First-principles data

Crystal	Symmetry	Method	Near-Fermi-level density of states (DOS, window half-width ≈ 0.4 eV) [states/eV per atom]
CaCo2Si2N	I4/mmm, #139	HSE12	0.345
BaAgSn	P213	TASK	0.483